crystal  space group  system  functional  remark  result
orthorhombic vanadium dioxide  Pmc2₁, No. 26  +4.5% biaxial strain parallel to (001), zero out-of-plane strain  revTPSS  not the ground state  maximum site-projected spin moment 0.954 Bohr magnetons; energy difference ΔE with respect to the unstrained lattice 52.47 meV per atom; average of the two in-plane principal stresses (tension taken as positive) 17.83 GPa
trigonal CuVS₂ (copper vanadium sulfide)  P3̄m1, No. 164  -  HSE06  not the ground state  maximum site-projected spin moment 1.761 Bohr magnetons
orthorhombic In₂Fe₃AlO₉ (indium iron aluminum oxide)  Cmcm, No. 63  -  PBE+U  -  maximum site-projected spin moment 4.250 Bohr magnetons
trigonal CdMnSe₂ (cadmium manganese selenide)  P3m1, No. 156  at the lattice parameters of CdZnSe₂  PBEsol  -  maximum site-projected spin moment 4.131 Bohr magnetons
Ni4Cu3Al11  Amm2  -  PBE  -  maximum site-projected spin moment 0.000 Bohr magnetons
CuFePt2F12  P-1  -0.75% uniaxial strain along [100]  PBEsol  -  maximum site-projected spin moment 3.885 Bohr magnetons; energy difference ΔE with respect to the unstrained lattice 0.148 meV per atom; applied uniaxial stress (σ > 0 for tension) -0.221 GPa
rhombohedral Li₂Cr₃OsO₈ (lithium chromium osmium oxide)  R3m, No. 160  -  r2SCAN  -  maximum site-projected spin moment 2.890 Bohr magnetons
cubic Cs₂VPbCl₆ (cesium vanadium lead chloride)  Fm3̄m, No. 225  -  LAK  -  maximum site-projected spin moment 2.625 Bohr magnetons
LaCo2NiIn6  Pmmn  -  PBE  -  maximum site-projected spin moment 1.080 Bohr magnetons
orthorhombic ZnCr₂Mn₂O₈ (zinc chromium manganese oxide)  Cmce, No. 64  -  PBE+U  -  maximum site-projected spin moment 4.060 Bohr magnetons
trigonal CaAgFeF₆ (calcium silver iron fluoride)  P3̄1c, No. 163  -  r2SCAN  -  maximum site-projected spin moment 4.290 Bohr magnetons
cubic KCr₃Mn₄O₁₂ (potassium chromium manganese oxide)  Im3̄, No. 204  -  PBE+U  -  maximum site-projected spin moment 3.680 Bohr magnetons
hexagonal intermetallic Zr₂Ti₂Fe₅Ni₃  P6₃/mmc, No. 194  -  PBE  -  maximum site-projected spin moment 1.750 Bohr magnetons
triclinic LaW₂MnO₈ (lanthanum tungsten manganese oxide)  P1̄, No. 2  -  r2SCAN  -  maximum site-projected spin moment 4.430 Bohr magnetons
molybdenum trichloride  -  sheet  PBE  not the ground state  maximum site-projected spin moment 0.772 Bohr magnetons
rhombohedral K₂NaV₃F₁₂ (potassium sodium vanadium fluoride)  R3̄m, No. 166  -  r2SCAN  -  maximum site-projected spin moment 1.890 Bohr magnetons